{"formula": "Hf4NbN4", "sg": "I4/m", "xc": "MACE-MPA-0 (machine-learned potential)", "atomic volume [Å³/atom]": 13}
{"formula": "BiCa", "sg": "P4/mmm", "xc": "r²SCAN", "atomic volume [Å³/atom]": 31}
{"formula": "Ag₂CuO", "sg": "C2/m", "xc": "GGA-PBEsol", "atomic volume [Å³/atom]": 13}
{"formula": "Al₂CuCo", "sg": "Cmme", "xc": "GGA-PBEsol", "atomic volume [Å³/atom]": 12}
{"formula": "AgW₆", "sg": "C2/m", "xc": "EAM (force field)", "atomic volume [Å³/atom]": 16}
{"formula": "Al₅PdCo₄", "sg": "P4/mmm", "xc": "r²SCAN", "atomic volume [Å³/atom]": 12}
{"formula": "AgScSr₂Te₄", "sg": "P2/m", "xc": "GGA-PBEsol", "atomic volume [Å³/atom]": 30}
{"formula": "BiIn₂Sr", "sg": "Pmmn", "xc": "r²SCAN", "atomic volume [Å³/atom]": 32}
{"formula": "ordered Ba₀.₅Ca₀.₅As₀.₅P₀.₅", "sg": "P3m1", "xc": "HSE12", "atomic volume [Å³/atom]": 30}
{"formula": "BiZr₂Sc", "sg": "Cmcm", "xc": "r²SCAN", "atomic volume [Å³/atom]": 24}
{"formula": "Sn₃Pd₃Mg₂", "sg": "P6₃/mcm", "xc": "GGA-PBEsol", "atomic volume [Å³/atom]": 19}
{"formula": "ordered CsK₀.₅Na₀.₅AuAs", "sg": "Pm", "xc": "HSE", "atomic volume [Å³/atom]": 34}
{"formula": "NaH₃ZnO₃", "sg": "P4₂bc", "xc": "GGA-PBEsol", "atomic volume [Å³/atom]": 9}
{"formula": "ordered CaLaIr₄As₃.₅P₀.₅", "sg": "I4mm", "xc": "r²SCAN", "atomic volume [Å³/atom]": 19}
{"formula": "NiRuSr₂Si₂", "sg": "P-4m2", "xc": "r²SCAN+rVV10", "atomic volume [Å³/atom]": 24}
{"formula": "ordered Fr₄Hf₀.₅Zr₀.₅Te₄", "sg": "Amm2", "xc": "PET-MAD-S 1.6 (machine-learned potential)", "atomic volume [Å³/atom]": 53}
{"formula": "Cd₆Sr₂BaN₆", "sg": "P-31m", "xc": "r²SCAN", "atomic volume [Å³/atom]": 17}
{"formula": "PbInZn₄Hf₆", "sg": "I4/mmm", "xc": "vdW-DF2", "atomic volume [Å³/atom]": 21}
{"formula": "Pd₈Rh", "sg": "I4/mmm", "xc": "MACE-MPA-0 (machine-learned potential)", "atomic volume [Å³/atom]": 15}
{"formula": "La₃O₈", "sg": "P-31m", "xc": "GGA-PBEsol", "atomic volume [Å³/atom]": 17}
{"formula": "Nb2RuCo3", "sg": "R-3m", "xc": "r²SCAN", "atomic volume [Å³/atom]": 13}
{"formula": "ordered FrNa₀.₅Li₀.₅Te", "sg": "P-4m2", "xc": "HSE", "atomic volume [Å³/atom]": 39}
{"formula": "ZrS2Br2", "sg": "P-1", "xc": "PET-OMAD-S+D3(BJ) (machine-learned potential)", "atomic volume [Å³/atom]": 24}
{"formula": "In2BiSb", "sg": "P-4m2", "xc": "r²SCAN", "atomic volume [Å³/atom]": 37}